DFT results

Compound  Symmetry  Case  Method  Remark  Smallest-magnitude principal component of the indium-115 hyperfine interaction [MHz]  A(¹¹⁵In) principal value (second largest in magnitude) [MHz]  ¹¹⁵In hyperfine A-tensor eigenvalue with the largest absolute value [MHz]
InGaZnO4  P2/m  Si on Ga's site next to a vacancy of Ga, Ga and Zn ordered in rows, charge -1, spin 1/2, about C1 symmetry, nucleus: In with 6 O at 2.09 to 2.29 Å, 4.83 Å from the atom with the most spin  DFT-HSE06  this charge is never the stable one; the isotropic part lacks core polarization  -11.5  -12.7  -12.8
bixbyite In2O3  Ia-3  Zn on In's site, charge 0, spin 1/2, on the In site with 6 O at a mean 2.19 Å, about C2 symmetry, nucleus: In with 6 O at 2.12 to 2.24 Å, 2.24 Å from the atom with the most spin, mean of 2 alike  DFT-HSE06  a lower, rearranged state exists; the isotropic part lacks core polarization  -64.2  -65.0  -67.4